Simulation summary

YC [C2/m, monoclinic] was studied in optB86b-vdW, where its formation energy equals -0.34 eV per atom.